DFT results

We ran transition-state theory on r2SCAN+rVV10 on MoO2Cl2 adsorbed on pristine (100) surface of TiC (1.21 nm² of surface per supercell) (remark: not checked against measurements) and found that its kB T² d ln k_des/dT for molecular desorption at 250 °C is 3.51 eV, its log10(ν_des / s⁻¹) for desorption of the intact molecule at 250 °C is 19.5, its log10 k_des (k_des in s⁻¹) for desorption of the intact molecule at 150 °C is -22.4, its log10 k_des (k_des in s⁻¹) for desorption of the intact molecule at 250 °C is -14.4, its log10 k_des (k_des in s⁻¹) for desorption of the intact molecule at 350 °C is -9.0 and its log10 k_des (k_des in s⁻¹) for desorption of the intact molecule at 450 °C is -5.1. We ran transition-state theory on r2SCAN+rVV10 on MoCl5 adsorbed on a full inhibitor layer of acetic acid (bound by AcOH → C2H3O2* + ½ H2; 7.4 per nm²), less one molecule per cell, on bare W(110) (1.48 nm² cell) (remark: not checked against measurements; each molecule is taken to wait as the bound ion; the adsorbed precursor is ionized, so this holds only at about one per cell; with estimated vibrations) and found that its kB T² d ln k_des/dT for molecular desorption at 400 °C is 1.92 eV, its log10(ν_des / s⁻¹) for desorption of the intact molecule at 400 °C is 16.8, its log10 k_des (k_des in s⁻¹) for desorption of the intact molecule at 250 °C is -1.7, its log10 k_des (k_des in s⁻¹) for desorption of the intact molecule at 400 °C is 2.5 and its log10 k_des (k_des in s⁻¹) for desorption of the intact molecule at 550 °C is 5.1. When bis(ethylcyclopentadienyl)ruthenium adsorbed on a full inhibitor layer of butylamine (bound by BuNH2 → C4H11N*; 1.7 per nm²) on amorphous Si3N4 with 4.3 NH2 and 4.3 NH per nm² (1.16 nm² cell) is calculated with transition-state theory on rev-vdW-DF2//r2SCAN+rVV10 (remark: not checked against measurements; one patch of a glass that a learned potential made; the reference layer relaxed to a lower form; the slab has a lower form; with estimated vibrations), the kB T² d ln k_des/dT for molecular desorption at 250 °C is 0.85 eV, the log10 k_des (k_des in s⁻¹) for desorption of the intact molecule at 150 °C is 8.1, the log10 k_des (k_des in s⁻¹) for desorption of the intact molecule at 250 °C is 10.1 and the log10 k_des (k_des in s⁻¹) for desorption of the intact molecule at 350 °C is 11.4. We ran transition-state theory on optB88-vdW//r2SCAN+rVV10 on MoO2Cl2 adsorbed on a full inhibitor layer of butanal (bound by butanal → C4H7O* + ½ H2; 3.8 per nm²), less one molecule per cell, on clean (0001) surface of ruthenium (1.57 nm² of surface per supercell) (remark: not checked against measurements; with estimated vibrations) and found that its kB T² d ln k_des/dT for molecular desorption at 400 °C is 2.65 eV, its log10 k_des (k_des in s⁻¹) for desorption of the intact molecule at 250 °C is -8.2, its log10 k_des (k_des in s⁻¹) for desorption of the intact molecule at 400 °C is -2.4 and its log10 k_des (k_des in s⁻¹) for desorption of the intact molecule at 550 °C is 1.2. We ran transition-state theory on r2SCAN+rVV10 on Mo(CO)6 adsorbed on a-Si₂N₂O surface with 1.7 NH₂ nm⁻², 3.4 OH nm⁻² and 3.4 NH nm⁻² (1.18 nm² of surface per supercell) (remark: not checked against measurements; one patch of a glass that a learned potential made; the slab has a lower form) and found that its kB T² d ln k_des/dT for molecular desorption at 250 °C is 0.52 eV, its log10(ν_des / s⁻¹) for desorption of the intact molecule at 250 °C is 16.9, its log10 k_des (k_des in s⁻¹) for desorption of the intact molecule at 150 °C is 10.7, its log10 k_des (k_des in s⁻¹) for desorption of the intact molecule at 250 °C is 11.9 and its log10 k_des (k_des in s⁻¹) for desorption of the intact molecule at 350 °C is 12.7. When (2,4-dimethylpentadienyl)(ethylcyclopentadienyl)ruthenium adsorbed on a full inhibitor layer of 3-hexyne (bound by hexyne → C6H9* + ½ H2; 2.8 per nm²) on bare TiN(100) (1.78 nm² cell) is calculated with transition-state theory on rev-vdW-DF2//r2SCAN+rVV10 (remark: not checked against measurements; with estimated vibrations), the kB T² d ln k_des/dT for molecular desorption at 250 °C is 0.63 eV, the log10 k_des (k_des in s⁻¹) for desorption of the intact molecule at 150 °C is 11.4 and the log10 k_des (k_des in s⁻¹) for desorption of the intact molecule at 250 °C is 12.8. We ran transition-state theory on r2SCAN+rVV10 on bis(ethylcyclopentadienyl)ruthenium adsorbed on a full inhibitor layer of butylamine (bound by BuNH2 → C4H10N* + ½ H2; 6.1 per nm²), less one molecule per cell, on clean (111) surface of copper (1.48 nm² of surface per supercell) (remark: not checked against measurements; with estimated vibrations) and found that its kB T² d ln k_des/dT for molecular desorption at 250 °C is 0.62 eV, its log10(ν_des / s⁻¹) for desorption of the intact molecule at 250 °C is 18.2, its log10 k_des (k_des in s⁻¹) for desorption of the intact molecule at 150 °C is 10.8 and its log10 k_des (k_des in s⁻¹) for desorption of the intact molecule at 250 °C is 12.3. When WCl5 adsorbed on a full inhibitor layer of acetic acid (bound by AcOH + OH* → C2H3O2* + H2O; 5.4 per nm²) on a-Al₂O₃ with a surface OH coverage of 7.2 per nm² (1.11 nm² of surface per supercell) is calculated with transition-state theory on optB88-vdW//r2SCAN+rVV10 (remark: not checked against measurements; one patch of a glass that a learned potential made; the reference layer relaxed to a lower form; the slab has a lower form; with estimated vibrations), the kB T² d ln k_des/dT for molecular desorption at 400 °C is 1.22 eV, the log10 k_des (k_des in s⁻¹) for desorption of the intact molecule at 250 °C is 6.3, the log10 k_des (k_des in s⁻¹) for desorption of the intact molecule at 400 °C is 8.9 and the log10 k_des (k_des in s⁻¹) for desorption of the intact molecule at 550 °C is 10.6. When bis(ethylcyclopentadienyl)ruthenium adsorbed on a full inhibitor layer of acetylacetone (enol) (bound by Hacac + OH* → C5H7O2* + H2O; 3.3 per nm²), less one molecule per cell, on a-HfO₂ with a surface OH coverage of 6.7 per nm² (1.19 nm² of surface per supercell) is calculated with transition-state theory on HSE06-D3(BJ)//r2SCAN+rVV10 (remark: not checked against measurements; crowded by its periodic images; one patch of a glass that a learned potential made; with estimated vibrations), the kB T² d ln k_des/dT for molecular desorption at 250 °C is 0.76 eV, the log10 k_des (k_des in s⁻¹) for desorption of the intact molecule at 150 °C is 9.1, the log10 k_des (k_des in s⁻¹) for desorption of the intact molecule at 250 °C is 10.9 and the log10 k_des (k_des in s⁻¹) for desorption of the intact molecule at 350 °C is 12.0. We ran transition-state theory on rev-vdW-DF2//r2SCAN+rVV10 on MoCl5 adsorbed on a full inhibitor layer of acetic acid (bound by AcOH → C2H3O2* + ½ H2; 7.2 per nm²), less one molecule per cell, on clean (111) surface of platinum (1.67 nm² of surface per supercell) (remark: not checked against measurements; each molecule is taken to wait as the bound ion; the adsorbed precursor is ionized, so this holds only at about one per cell; with estimated vibrations) and found that its kB T² d ln k_des/dT for molecular desorption at 400 °C is 1.11 eV, its log10 k_des (k_des in s⁻¹) for desorption of the intact molecule at 250 °C is 6.1, its log10 k_des (k_des in s⁻¹) for desorption of the intact molecule at 400 °C is 8.5 and its log10 k_des (k_des in s⁻¹) for desorption of the intact molecule at 550 °C is 10.0. We ran transition-state theory on rev-vdW-DF2//r2SCAN+rVV10 on (cyclopentadienyl)tris(dimethylamido)hafnium adsorbed on a full inhibitor layer of butyl(dimethylamino)dimethylsilane (bound by SiMe2(nBu)(NMe2) + H* → SiC6H15* + C2H7N; 2.1 per nm²), less one molecule per cell, on amorphous SiO2 with 4.1 OH per nm² (1.45 nm² cell) (remark: not checked against measurements; one patch of a glass that a learned potential made; the slab has a lower form; with estimated vibrations) and found that its kB T² d ln k_des/dT for molecular desorption at 250 °C is 0.84 eV, its log10 k_des (k_des in s⁻¹) for desorption of the intact molecule at 150 °C is 9.1, its log10 k_des (k_des in s⁻¹) for desorption of the intact molecule at 250 °C is 11.0 and its log10 k_des (k_des in s⁻¹) for desorption of the intact molecule at 350 °C is 12.3. When bis(ethylcyclopentadienyl)ruthenium adsorbed on a full inhibitor layer of acetylacetone (enol) (bound by Hacac → C5H7O2* + ½ H2; 3.3 per nm²) on clean (110) surface of molybdenum (1.54 nm² of surface per supercell) is calculated with transition-state theory on optB88-vdW//r2SCAN+rVV10 (remark: not checked against measurements; with estimated vibrations), the kB T² d ln k_des/dT for molecular desorption at 250 °C is 0.70 eV, the log10 k_des (k_des in s⁻¹) for desorption of the intact molecule at 150 °C is 9.9, the log10 k_des (k_des in s⁻¹) for desorption of the intact molecule at 250 °C is 11.5 and the log10 k_des (k_des in s⁻¹) for desorption of the intact molecule at 350 °C is 12.6.